DFT results

1. 2H-WS₂ [P6₃/mmc, hexagonal]: r²SCAN and r²SCAN+rVV10 static dielectric constant 11
2. MnCaB₂O₅ [P2₁/c, monoclinic]: r²SCAN+U and HSE06 static dielectric constant 9
3. InAg₄F₇ [P1̄, triclinic]: DFT (r2SCAN) static dielectric constant 21
4. C₈H₁₆Au₂N₈Zn [C2/m, monoclinic]: r²SCAN and r²SCAN+rVV10 static dielectric constant 5
5. TiFe₂Ca₃O₈ [P2₁, monoclinic]: r²SCAN+U and HSE06 static dielectric constant 25
6. pyrophanite (MnTiO3) [R-3]: PBEsol+U static dielectric constant 23 [measured: static permittivity 20.4 (ceramic, at microwave frequency)]
7. HfBaN₂ [P4/nmm, tetragonal]: DFT (r2SCAN) static dielectric constant 28
8. Zn3BeS4 [R3m]: DFT (r2SCAN) static dielectric constant 8